{"compound": "GaRhV2", "space_group": "No. 139", "system": "(100) face, 8.2 Å film", "method": "r2SCAN", "work function φ [eV]": 4.62}
{"compound": "ScYCO", "space_group": "No. 12", "method": "SevenNet-0 (machine-learned potential)", "mean atomic volume [Å³ per atom]": 15.6}
{"compound": "Al4NPAs2", "space_group": "No. 121", "method": "HSE06", "elastic constant C44 [GPa]": 74.53, "highest zone-center phonon frequency of the computed cell [cm^-1]": 576.4, "Poisson's ratio from the Hill-averaged bulk and shear moduli": 0.266, "empirically estimated Vickers hardness [GPa]": 8.634, "longitudinal acoustic velocity (polycrystalline average) [km s⁻¹]": 7.228, "aggregate shear-wave velocity VS [km s⁻¹]": 4.081}
{"compound": "rhombohedral FeLaO3", "space_group": "No. 167", "system": "Ca dopant on a La site (Ca(La)), 12.5% Ca", "method": "r2SCAN", "N(E) within ~0.4 eV of EF [states/eV per atom]": 0.220, "spin polarization near the Fermi level [%]": -11.73, "net spin magnetic moment per cell [Bohr magnetons]": 38.23, "largest single-site spin moment (m_max) [Bohr magnetons]": 3.936}